- hydroxylated monoclinic ZrO2(-111) surface (4.5 bridging OH/nm²), surface Zr atom (bonded to 6 O, and to O of the adsorbate; 1.6 Å below the adsorbate-free surface's top heavy atom; one of 2 alike) beside intact adsorbed hexafluoroacetylacetone (enol), adsorbed at an areal density of 0.75/nm²: r²SCAN on r²SCAN+rVV10 geometries (remark: at best metastable, as a reacted form is lower; a bond of the surface opens) Bader charge of Zr (ground state) 2.64 e, Bader charge of Zr (with the core hole, counting its charge) 2.70 e, range of the initial-state Zr 3d5/2 shifts over the like atoms (highest less lowest) 0.28 eV